cubic CoCs<sub>3</sub>H<sub>6</sub> (Fm-3m) was studied in HSE06 hybrid DFT, where its cell parameter a equals 8.948 Å, its density ρ equals 4.298 g/cm³, its mean NN distance equals 2.038 Å and its smallest interatomic separation equals 1.573 Å.